Calculated properties

At the HSE06 hybrid DFT level, the H(i)-V(W) associate in 2H-WSe2 (2H polytype, at the measured lattice, charge -2, Cs but nearly C2v symmetry, local vibrational mode: the highest of 3) shows a wave number within the harmonic approximation of 1243 cm-1.
According to LAK on r²SCAN geometries, W-substituted cubic SrTiO3 (Pm-3m) ([W] = 2.1×10²¹ cm⁻³, 12.5% of Ti sites) (periodic dopants in the neutral charge state, lattice vectors of the r2SCAN-relaxed undoped host, spin-orbit effects omitted) (remark: not checked against measurements) has a Fermi level relative to the conduction band minimum in the rigid-band model of the undoped host with the same number of electrons of 0.335 eV and a D(E_F) for rigid bands of the pure host at matched electron density of 1.8e+22 per eV per cm³.
According to HSE06 hybrid DFT, the Hf(Zr)-C(O) associate in m-ZrO2 (charge +1, spin 1/2, on the O site with 3 Zr at a mean 2.09 Å, about C1 symmetry, nucleus: O with 3 Zr at 2.13 to 2.29 Å and 1 Hf at 2.14 Å, 2.68 Å from the atom with the most spin) has a ¹⁷O A_iso of -6.30 MHz, an anisotropic ¹⁷O hyperfine coupling constant b (A∥ = a + 2b) of -1.99 MHz, a ¹⁷O quadrupole coupling constant of -0.85 MHz, an asymmetry of the EFG tensor of 0.33, a net unpaired spin inside the atomic Voronoi polyhedron of 0.014 electrons and a net s-electron spin within the atom's projector augmented-wave sphere of 0.001 electrons.
At the PBEsol on r²SCAN geometries level, In at an Ru site in a-Ru50Zr50 (averaged over the different sites) (remark: not checked against measurements; a learned potential made the glass; some hops differ from the host atom's; sites were chosen for an easy hop of the host's atom) shows a vacancy binding energy, E_b, with a neighbouring Ru vacancy (positive if attractive) of 0.00 eV.
According to DFT (PBEsol), N-doped m-HfO2 (P21/c), 3.12% of anion sites substituted, with 1.56% compensating O vacancies (clamping: polar-phase (111) plane at 0% biaxial strain, orientation: lowest in energy for this phase, cell: Hf32O61N2) (remark: not checked against measurements; the monoclinic phase is strongly distorted) has a relative energy with respect to the ferroelectric Pca2_1 film of 32.2 meV per formula unit.
According to r²SCAN-D4//ωB97X-D3(BJ), gaseous ZrH3 (name: zirconium trihydride) (remark: a ground state's spin is unsure) has an EA (adiabatic) of 0.82 eV.
At the r2SCAN meta-GGA level, an ordered alloy with Sc on 1 of 8 Ti sites in TiN (Fm-3m) (neutral Ti7ScN8 cell of symmetry Fm-3m, in tension along [100], other stresses relaxed) shows a lateral strain in the [010] direction at 15% elongation of -2.1 %, a lateral strain in the [010] direction at 17.5% elongation of -2.4 % and a lateral strain in the [010] direction at 20% elongation of -2.7 %.
According to DD-r²SCAN, the point defect Mo(Al) in α-Al2O3 (R-3c, rhombohedral) (net magnetization 1 μB (q = +2), 2 μB (q = +1)) (remark: such values missed their lab check) has a Franck–Condon relaxation energy in charge state +2 after a vertical transition from charge state +1 of 1.25 eV, an electron–phonon coupling strength (Huang–Rhys factor) in charge state +2, from the geometry of charge state +1 of 15, an effective vibrational quantum ħΩ at charge +2 along the generalized coordinate Q between charge states +2 and +1 of 74 meV, a Franck–Condon relaxation energy in charge state +1 after a vertical transition from charge state +2 of 1.30 eV, an electron–phonon coupling strength (Huang–Rhys factor) in charge state +1, from the geometry of charge state +2 of 17 and an effective vibrational quantum ħΩ at charge +1 along the generalized coordinate Q between charge states +2 and +1 of 70 meV.
At the ωB97M-V on a saddle from the learned potential OrbMol-v2 level, the gas-phase insertion CrO2Cl2 + SiCl2 → CrO2(SiCl3)Cl (remark: not checked against measurements; DFT didn't confirm this saddle) shows a singlet TS electronic energy with respect to the isolated reactants of 6.1 kJ mol⁻¹.
At the r2SCAN meta-GGA level, the H(i)-Si(Hf) associate in hafnon (HfSiO4) (charge-state-specific ground-state geometry) (remark: not checked against measurements) shows a lowest eigenvalue of the elastic dipole tensor in charge state +1, with the Fermi level at the VBM (positive for lattice expansion) of -19.7 eV, an intermediate principal component of the defect elastic dipole in charge state +1, Fermi energy at the valence-band maximum, positive for a defect that expands the host of -8.8 eV and a highest elastic dipole principal value for the defect with charge +1, Fermi level at the top of the valence band (expansion positive) of 10.6 eV.
At the ωB97M-V/SMD//B3LYP-D4 level, the second transition state in the aqueous cleavage of the Zn-O bond of Zn(OH)(H2O)2-OSn(OH)3 (a cluster model of an oxide of In, Ga, Zn or Sn, such as IGZO or ITO) by H2O2 (keeping its O-O bond) (3 further explicit waters, etchant at 1 mol/L, a path on which the metal first binds the new group; at this point: H transfer) shows a WBI of the Zn–O bond to the leaving group of 0.14, a net atomic charge of the zinc centre from intrinsic atomic orbitals of 1.56 e and an IAO charge on the leaving O of -0.99 e.
At the rev-vdW-DF2 level, subsurface F migration toward the (0001) surface of Ti (absorbed F (up to 2.15 Å deep) to adsorbed, each in its lowest-energy site, 1.9 atoms/nm²) (remark: not checked against measurements; magnetic, but relaxed without spin) shows an overall energy barrier without zero-point correction of 0.19 eV, a ΔE_ZPE (transition state minus initial state) of -0.02 eV and a rate prefactor ν at 300 °C of 6.7e+12 s⁻¹.
According to RPBE//rev-vdW-DF2, CCHCHCHCHC on the mixed aluminum/ruthenium-terminated RuAl (110) surface (remark: the same calculation in rev-vdW-DF2 missed its lab check) has an energy of formation from CH4(g) and H2(g) of 7.81 eV.
According to r²SCAN ΔSCF on HSE06 geometries, a Ge atom (bonded to 1 Si at 2.41 Å and 2 Ge at 2.45 to 2.52 Å; 2.1 Å from the defect's centre; 6.2 Å into the Si0.5Ge0.5 from the interface) at a Si vacancy (charge -1; spin moment 1 μB; 4.9 Å into the Si0.5Ge0.5 from the interface) in a stack of pseudomorphic Si0.5Ge0.5 on Si(001) (remark: atoms' shifts narrowly missed their lab check; one small model of the interface; the mean of any spin-split line) has a shift in the germanium 2p core-electron binding energy from its mean inside the pristine Si0.5Ge0.5 of -0.76 eV.
At the HSE06 hybrid DFT level, the point defect Zr(C) in C1 N4 Si2 (Aea2, orthorhombic) (atoms exchanged with reservoirs of the pure elements) (remark: a hybrid suits this metal reservoir poorly; not checked against measurements) shows a formation energy for E_F in the middle of the band gap of 0.03 eV, a preferred defect charge q with the electron chemical potential at mid-gap of 0.00 e, a formation energy (charge +2, Fermi level at VBM) of -2.25 eV, a formation energy (charge +1, Fermi level at VBM) of -1.59 eV and a formation energy (charge 0, Fermi level at VBM) of 0.03 eV.
According to r2SCAN meta-GGA, the point defect Hf(Mg) in ordered Mg0.25Zn0.75Se (P-43m, cubic) (ordered phase of the alloy) (remark: the spin is unsure) has an unpaired electron number in the q = +2 state of 0.0 and an unpaired electron number in the q = +1 state of 1.